Crystal	Symmetry	System	Method	Remark	Result
PbZnSSe	P3m1	at 2 GPa	GLLB-SC	-	calculated smallest direct gap 2.057 eV
molybdenum diselenide	-	two-dimensional structure	Stillinger-Weber (force field)	without LO-TO splitting	highest zone-center phonon frequency 403 cm⁻¹
GeSiS$_{2}$Se$_{2}$	C2	uniaxial strain ε = +0.5% along [001]	mBJ	doubtful	hole mass (harmonic mean over directions) 1.287 m_e
WMo$_{2}$VS$_{8}$	P3m1	(0001) in-plane biaxial strain of +3%, no out-of-plane cell relaxation	PBE+D3(BJ)	-	density of states within about 0.4 eV of the Fermi level 0.153 states/eV per atom; spin polarisation near the Fermi level -28.44 %; largest spin moment on one atom 0.765 μB; energy relative to the unstrained cell 24.89 meV/atom; mean in-plane stress, positive in tension 7.482 GPa
TiSiO4	P-6m2	+3% uniaxial strain along [1-100]	DFT (LDA)	-	calculated smallest direct gap 3.967 eV
Ba$_{2}$ZrTiO$_{6}$	P4mm	-	MACE-MPA-0+D3(BJ) (machine-learned potential)	-	volume 14 Å³ per atom
ordered Si$_{0.5}$Ge$_{0.375}$Sn$_{0.125}$	Pm	(001) plane strained biaxially by -1%	hybrid DFT (HSE06)	-	calculated smallest direct gap 0.594 eV
CdGaAlSe$_{4}$	I$\bar{4}$	-	DFT (LDA)	-	hole mass (harmonic mean over directions) 0.333 m_e; shear modulus (Hill average) 22.41 GPa; Young's modulus (Hill average) 56.92 GPa; elastic constant C11 58.64 GPa; elastic constant C12 26.73 GPa
GeTiN$_{2}$	R$\bar{3}$m	-	MACE-MPA-0 (machine-learned potential)	-	volume 12 Å³ per atom
FeNi$_{2}$Ge	P4/mmm	(001) plane strained biaxially by +2%	DFT (r2SCAN)	not the ground state	net magnetic moment 0.9 μB per atom
Ca$_{2}$ZrTiO$_{6}$	P4/mmm	fixed Pb$_{2}$ZrTiO$_{6}$ cell	DFT-PBEsol	-	mean distance to the nearest neighbour 2.150 Å; mean distance from the Ca site to its 12 nearest neighbours 2.852 Å
zinc tin nitride	R3m	-	rev-vdW-DF2	without LO-TO splitting	highest zone-center phonon frequency 573 cm⁻¹
CsCl-type LiAu	Pm-3m	-	PBE+D3	without LO-TO splitting	highest zone-center phonon frequency 377 cm⁻¹
ordered Hf$_{0.5}$Zr$_{0.5}$O$_{2}$	Cmmm	-	PET-OMAD-S (machine-learned potential)	-	volume 13 Å³ per atom
Pb2HfZrO6	P4/mmm	at 5 GPa	GLLB-SC	-	calculated smallest direct gap 4.650 eV
TaTiSi$_{2}$	Cmmm	-	DFT (r2SCAN)	-	lowest optical phonon at the zone centre (negative if imaginary) 39.73 cm⁻¹